Calculated properties

We ran r²SCAN+U on monoclinic CoLi2F5 [#12] and found that its density is 3.21 g/cm³ and its energy above competing phases is 64 meV/atom. We ran rev-vdW-DF2 on Zr2BBr2 [P-3m1] and found that its net moment is 0.00 μB per atom.